Calculated properties

r²SCAN predicts that an Au/InAlAs<sub>2</sub>(110) Schottky contact has an interface energy per unit area of 0.436 J/m^2. r²SCAN gives a La/InGaP<sub>2</sub>(001) Schottky contact an interface energy per unit area of -4.22 J/m^2.